reaction Ru(PhEt)(chd)* → Ru(chd)* + PhEt* on Ru(10-15) precovered with 11.8 H per nm², 1.69 nm² cell, PhEt: ethylbenzene, chd: 1,3-cyclohexadiene
functional: rev-vdW-DF2
remark: this method missed its lab check on clean surfaces' barriers; an adsorbate's ring lies on the surface, and has nearly left its metal; the barrier may be too high, as the path starts above the reactants' lowest state
reaction barrier measured from the adsorbed reactant: 0.47 eV

titanium-doped Hf0.25Zr0.75O2, monoclinic P21/c polymorph, 6.25% cation-site doping, zero pressure, one Zr23Hf7Ti2O64 SQS
functional: HSE
mean static k value at fixed strain: 20.3
lowest principal low-frequency permittivity at constant strain, electronic plus ionic: 16.4
intermediate principal static dielectric constant (strain-clamped): 20.8
largest principal static dielectric constant at fixed strain: 23.5